α-cristobalite SiO2(101) with 4.9 single silanols per nm², band of the bend of OH bonded to Sn (mixed with the Si-O stretch of OH bonded to Si; motion of the slab's own bonds; the higher in wavenumber of 2 such; one mode per cell) at the reacting site before the step Sn-O-H* + HfCl4 → Sn-O-HfCl3* + HCl (earlier: SnCl4 binds at O-H and loses Cl as HCl, then H2O replaces the grafted group's Cl with OH, releasing HCl (three times)), 1.6 nm² cell
functional: r²SCAN+rVV10
portion of the band attributable to the stated motion: 38 %